Calculated properties

Q: What does r²SCAN with HSE06 band edges give for La on the Y site in xenotime yttrium(III) phosphate (growth conditions giving the lowest defect formation energy)?
A: The defect formation energy with EF halfway between the VBM and CBM is 0.61 eV.

Task: estimate the DD-RSH-CAM result for Mg on Ga's site in GaAl7O12 in R-3 (remark: further charges may be stable).
Answer: emission linewidth at 300 K for electron capture by the 0 charge state 0.89 eV